elementary step *ZnF + *H → *Zn + *HF over Ir(111) by rev-vdW-DF2 (remark: the saddle is only one stage's, and another may be higher; DFT didn't follow the whole path) => Zn-F distance in the transition state (breaking bond) 1.96 Å, F-H distance in the transition state (forming bond) 1.27 Å, magnitude of the transition state's imaginary frequency (rigid slab) 956 cm-1, net Bader charge on the adsorbate in the transition state 0.40 e, zero-point correction to the forward barrier -0.08 eV